First-principles data

AcNaCs2Cl6 (Fm-3m)
functional: HSE06
theoretical lowest direct bandgap: 6.34 eV
mass density: 3.40 g/cm^3
ΔE vs. competing phases: 34 meV per atom

FeLiF4 (P-1)
functional: r2SCAN+U
mass density: 3.46 g/cm^3
ΔE vs. competing phases: 30 meV per atom

Eu2Rb3H7 (I4/mmm)
functional: PBE
net magnetization: 1.17 μ_B/atom

BiSrRb (P4/nmm)
functional: DD-RSH-CAM with spin-orbit coupling
theoretical difference between the lowest direct and fundamental band gaps (E_dir − E_g) in DD-RSH-CAM: 0.00 eV

FeTi2VO7 (P-1)
functional: r2SCAN+U
net magnetization: 0.27 μ_B/atom

FePb2IF6 (P321)
functional: r2SCAN+U
E_form: -2.12 eV/atom

VMn6O8 (P-42m)
functional: r2SCAN+U
theoretical band-gap energy: 0.45 eV

BaLu2ZnO5 (Immm)
functional: DD-r2SCANH with spin-orbit coupling
bandgap difference (lowest direct − fundamental, DD-r2SCANH): 0.58 eV

PtSrXe2F6 (Fm-3m)
functional: r2SCAN
atomic volume: 19.0 Å^3/atom

AuCs (F-43m)
functional: r2SCAN
E_form: -0.16 eV/atom

GdGa3 (Pm-3m)
functional: r2SCAN
atomic volume: 19.4 Å^3/atom

CuNaO2 (C2/m)
functional: r2SCAN+rVV10
mass density: 4.43 g/cm^3
cohesive energy per atom: 3.93 eV/atom

Os2TaZrSi2 (Pmn21)
functional: PBE
atomic volume: 15.6 Å^3/atom

CuCrCl4 (P1)
functional: r2SCAN
theoretical band-gap energy: 0.48 eV

MnCo4Cu3O12 (Im-3)
functional: r2SCAN
largest atomic magnetic moment: 4.40 μB
saturation magnetic polarisation J_s: 0.27 T
magnitude of the spin polarisation of the Fermi-level density of states: 97 %
energy gain of the FM state over the most stable alternative spin configuration: 27.9 meV per magnetic atom

chalcopyrite InCuSe2
functional: PBE
E_form: -0.44 eV/atom
measured: formation enthalpy -200 kJ/mol